Compound & Case & Theory & Remark & Result \\
\hline
amorphous In-Ga-Zn oxide (In:Ga:Zn = 1:1:4) & O atom (bonded to 1 In and 3 Zn; 3.46 Å from the defect) at interstitial H (charge +1; as a hydroxyl; nearest metals Zn at 2.3 Å, Ga at 2.6 Å, Ga at 2.7 Å, In at 2.9 Å and Zn at 2.9 Å) & LAK on r2SCAN geometries & such values missed their lab check; a learned potential made the glass; the sign means little, as η is near 1 & ¹⁷O QCC (C_Q) -1.73 MHz \\
amorphous ternary oxide containing gallium and zinc in a mole ratio of 2 to 1 & O atom (bonded to 3 Ga; 2.48 Å from the defect) at interstitial H (charge -1; as H on metal; nearest metals Ga at 1.6 Å, Zn at 2.1 Å, Ga at 2.3 Å, Ga at 2.9 Å and Ga at 3.1 Å) & HSE06 on r2SCAN geometries & such values missed their lab check; a learned potential made the glass; usually not the lowest form at this charge; includes a lasting rearrangement of the glass & ¹⁷O QCC (C_Q) -4.64 MHz \\
amorphous ternary oxide containing indium and zinc in a mole ratio of 1 to 3 & O atom (bonded to 1 In and 2 Zn at 1.93 to 2.03 Å), defect-free, melt-quenched sample 5 & LAK on r2SCAN geometries & such values missed their lab check; a learned potential made the glass; the sign means little, as η is near 1 & ¹⁷O QCC (C_Q) -4.70 MHz \\
amorphous ternary oxide containing indium and gallium in a mole ratio of 1 to 2 & O atom (bonded to 3 In; 3.22 Å from the defect) at an O vacancy holding two H (charge +2; as one H on metal and a hydroxyl; the missing O was bonded to 2 Ga; nearest metals Ga at 1.8 Å, Ga at 2.0 Å, Ga at 2.7 Å, In at 3.3 Å and In at 3.5 Å) & DFT (r2SCAN) & such values missed their lab check; a learned potential made the glass & ¹⁷O QCC (C_Q) 4.31 MHz; asymmetry parameter of the nuclear quadrupole interaction 0.15 \\
amorphous In-Ga oxide (In:Ga = 1:5) & O atom (bonded to 1 In and 2 Ga; 3.09 Å from the defect) at an O vacancy holding one H (charge -1; as H on metal; the missing O was bonded to 1 In and 2 Ga; nearest metals In at 1.8 Å, Ga at 2.0 Å, Ga at 2.2 Å, Ga at 3.3 Å and Ga at 3.5 Å) & LAK on r2SCAN geometries & such values missed their lab check; a learned potential made the glass; metals trap two of the electrons, and in HSE06 such forms are almost never as stable as charge +1 & ¹⁷O QCC (C_Q) 3.92 MHz \\
amorphous oxide with a metal composition of In:Ga:Zn = 2:1:2 & O atom (bonded to 2 In and 2 Zn; 2.67 Å from the defect) at an O vacancy holding two H (charge +2; as one H on metal and a hydroxyl; the missing O was bonded to 2 In and 1 Zn; nearest metals In at 1.8 Å, Zn at 2.5 Å, Zn at 2.7 Å, In at 2.8 Å and Zn at 3.2 Å) & HSE06 on r2SCAN geometries & such values missed their lab check; a learned potential made the glass; the structure isn't a minimum in HSE06; includes a lasting rearrangement of the glass & ¹⁷O QCC (C_Q) 2.67 MHz \\
amorphous In-Ga-Zn oxide (In:Ga:Zn = 1:2:1) & O atom (bonded to 1 In, 1 Ga and 1 Zn; to 1 In, 1 Ga and 2 Zn without the defect; 3.19 Å from the defect) at an O vacancy (charge +2; the missing O was bonded to 2 Ga and 1 Zn; nearest metals Ga at 1.9 Å, Zn at 2.3 Å, Ga at 2.6 Å, Zn at 3.2 Å and Zn at 3.2 Å) & LAK on r2SCAN geometries & such values missed their lab check; a learned potential made the glass & ¹⁷O QCC (C_Q) 3.10 MHz \\
amorphous oxide with a metal composition of In:Ga:Zn = 10:1:1 & O atom (bonded to 3 In and 1 Ga; 2.95 Å from the defect) at an O vacancy (charge +2; the missing O was bonded to 3 In and 1 Ga; nearest metals Ga at 2.2 Å, In at 2.3 Å, In at 2.8 Å and Ga at 3.9 Å) & LAK on r2SCAN geometries & such values missed their lab check; a learned potential made the glass; includes a lasting rearrangement of the glass & ¹⁷O QCC (C_Q) -1.85 MHz \\
amorphous oxide with a metal composition of In:Ga:Zn = 2:3:1 & O atom (bonded to 1 In and 2 Ga; 2.65 Å from the defect) at an O vacancy holding one H (charge -1; as H on metal; the missing O was bonded to 1 In and 2 Ga; nearest metals Ga at 1.7 Å, In at 1.8 Å, Ga at 2.1 Å, Ga at 3.0 Å and Ga at 3.5 Å) & DFT (r2SCAN) & such values missed their lab check; a learned potential made the glass; the structure isn't a minimum in HSE06; metals trap two of the electrons, and in HSE06 such forms are almost never as stable as charge +1; includes a lasting rearrangement of the glass & ¹⁷O QCC (C_Q) 4.96 MHz; asymmetry parameter of the nuclear quadrupole interaction 0.27 \\
Ga₂O₃ (amorphous) & O atom (bonded to 4 Ga; to 3 Ga without the defect; 3.82 Å from the defect) at an O vacancy (charge +2; the missing O was bonded to 3 Ga; nearest metals Ga at 1.7 Å, Ga at 2.1 Å, Ga at 2.8 Å, Ga at 3.1 Å and Ga at 3.6 Å) & LAK on r2SCAN geometries & such values missed their lab check; a learned potential made the glass; includes a lasting rearrangement of the glass & ¹⁷O QCC (C_Q) 3.33 MHz \\
amorphous Ga-Zn oxide (Ga:Zn = 1:5) & O atom (bonded to 1 Ga and 2 Zn; 2.64 Å from the defect) at an O vacancy with one H 2.3 Å away (charge -1; as H on metal; the missing O was bonded to 2 Ga and 1 Zn; the metals nearest to the vacant site are Ga at 1.6 Å, Ga at 1.8 Å, Zn at 2.5 Å, Zn at 2.9 Å and Zn at 3.3 Å) & HSE06 on r2SCAN geometries & such values missed their lab check; a learned potential made the glass; metals trap two of the electrons, and in HSE06 such forms are almost never as stable as charge +1 & ¹⁷O QCC (C_Q) 5.00 MHz \\
amorphous oxide with a metal composition of In:Ga:Zn = 3:2:1 & O atom (bonded to 2 In and 1 Ga; 3.76 Å from the defect) at interstitial H (charge +1; as a hydroxyl; nearest metals Zn at 2.3 Å, In at 2.4 Å, In at 2.6 Å, In at 2.7 Å and In at 3.5 Å) & LAK on r2SCAN geometries & such values missed their lab check; a learned potential made the glass & ¹⁷O QCC (C_Q) 4.82 MHz \\
amorphous In-Ga-Zn oxide (In:Ga:Zn = 1:4:1) & O atom (bonded to 1 In and 2 Ga at 1.92 to 2.04 Å), defect-free, quenched sample 6 & r2SCAN with semicore states & such values missed their lab check; a learned potential made the glass & ¹⁷O QCC (C_Q) 4.22 MHz \\
amorphous In-Ga-Zn oxide (In:Ga:Zn = 1:3:6) & O atom (bonded to 2 In and 2 Zn; 2.85 Å from the defect) at an O vacancy (charge 0; the missing O was bonded to 3 In and 1 Zn; nearest metals In at 2.0 Å, Zn at 2.4 Å, In at 2.5 Å, In at 2.5 Å and In at 3.0 Å) & DFT (r2SCAN) & such values missed their lab check; a learned potential made the glass; it may ionize in a larger cell & ¹⁷O QCC (C_Q) 2.72 MHz; asymmetry parameter of the nuclear quadrupole interaction 0.66 \\
amorphous In-Zn oxide (In:Zn = 2:1) & O atom (bonded to 2 In and 1 Zn; to 2 In and 2 Zn without the defect; 2.56 Å from the defect) at an O vacancy (charge +2; the missing O was bonded to 2 In and 1 Zn; nearest metals In at 2.1 Å, Zn at 2.4 Å, In at 3.0 Å, Zn at 3.0 Å and In at 3.2 Å) & HSE06 on r2SCAN geometries & such values missed their lab check; a learned potential made the glass; includes a lasting rearrangement of the glass & ¹⁷O QCC (C_Q) 5.79 MHz \\
amorphous ternary oxide containing gallium and zinc in a mole ratio of 1 to 2 & O atom (bonded to 1 Ga and 3 Zn at 1.87 to 2.13 Å) (the lower in coupling of 2 such), defect-free, melt-quenched sample 7 & LAK on r2SCAN geometries & such values missed their lab check; a learned potential made the glass & ¹⁷O QCC (C_Q) -3.01 MHz \\